Calculated properties

1. an α-In2Se3-type monolayer of In2S3 in its polar form, the polar form is taken with its fourfold metal below and sixfold above, doped by two symmetric gates, carriers at 300 K, atoms held fixed, steps are vacuum above minus below, each extrapolated to the plane midway between the outermost atoms: PBEsol with spin-orbit coupling (remark: not checked against measurements) step in electrostatic potential with 10×10¹³ free holes per cm² -1153.5 mV, step in electrostatic potential with 3×10¹³ free holes per cm² -1394.1 mV, step in electrostatic potential with 1×10¹³ free holes per cm² -1463.5 mV, electrostatic potential difference across the undoped stack -1498.2 mV, electrostatic potential difference across the stack at an electron concentration of 1×10¹³ cm⁻² -1462.2 mV, electrostatic potential difference across the stack at an electron concentration of 3×10¹³ cm⁻² -1388.3 mV
2. CuInP2S6-type monolayer of CuInP2Se6 in its polar form, the polar form is taken with its dipole pointing up, doped by two symmetric gates, carriers at 300 K, atoms held fixed, steps are vacuum above minus below, each extrapolated to the plane midway between the outermost atoms: DFT-LDA (remark: not checked against measurements) step in electrostatic potential with 10×10¹³ free holes per cm² 343.9 mV, step in electrostatic potential with 3×10¹³ free holes per cm² 335.8 mV, step in electrostatic potential with 1×10¹³ free holes per cm² 321.9 mV, electrostatic potential difference across the undoped stack 311.9 mV, electrostatic potential difference across the stack at an electron concentration of 1×10¹³ cm⁻² 312.3 mV, electrostatic potential difference across the stack at an electron concentration of 3×10¹³ cm⁻² 313.4 mV